When the band of the Si-O stretch of OH bonded to Si (2 modes per cell) at the reacting site after the step O-HfBr3* + NH3 → O-HfBr2(NH2)* + HBr (earlier: HfBr4 binds at O-H and loses Br as HBr) on hydroxylated (101) face of α-cristobalite SiO2 with 4.9 OH nm⁻² present as single silanols (1.6 nm² cell) is calculated with PBEsol (remark: such values missed their lab check in r2SCAN+rVV10; another conformer than in r2SCAN+rVV10; the product may have lower forms), the harmonic wavenumber (intensity-weighted mean) is 961 cm-1.